Calculated properties

[optB88-vdW//rev-vdW-DF2] dissociation step *CCO → *CO + *C on the (321) facet of Mo (remark: the same calculation in rev-vdW-DF2 missed its lab check): activation barrier from the adsorbed reactant = 0.85 eV
[optB88-vdW//rev-vdW-DF2] elementary step COOH* + * → COH* + O* on Rh(111) (remark: the same calculation in rev-vdW-DF2 missed its lab check): activation barrier from the adsorbed reactant = 1.59 eV
[optB88-vdW//rev-vdW-DF2] cyclo[C(CC)CHCHC(CH)CHCH]* + * → cyclo[C(C)CHCHC(CC)CHCH]* + H* over Ru(0001) (remark: the same calculation in rev-vdW-DF2 missed its lab check): activation barrier from the adsorbed reactant = 0.60 eV